First-principles data

perovskite LaYO3 by DFT-r2SCAN => shear modulus μ 65 GPa, elastic modulus 170 GPa
HfB2O5 [P2_1/c, no. 14] by DFT-r2SCAN => shear modulus μ 147 GPa, elastic modulus 367 GPa
rubidium lithium gallium fluoride (Rb2LiGaF6) [R-3m, no. 166] by DFT-r2SCAN => shear modulus μ 26 GPa, elastic modulus 67 GPa
W5SiB18 [P3m1, no. 156] by DFT-r2SCAN => shear modulus μ 211 GPa, elastic modulus 504 GPa
Ti3O3N2 [Cmcm, no. 63] by r2SCAN+rVV10 => shear modulus μ 92 GPa, elastic modulus 241 GPa
calcium molybdenum oxide (Ca3Mo2O7) [Cmc2_1, no. 36] by DFT-r2SCAN => shear modulus μ 67 GPa, elastic modulus 177 GPa
K2SiN2 [Ibam, no. 72] by DFT-r2SCAN => shear modulus μ 21 GPa, elastic modulus 55 GPa
NaTl-type LiZn by DFT-r2SCAN => shear modulus μ 30 GPa, elastic modulus 75 GPa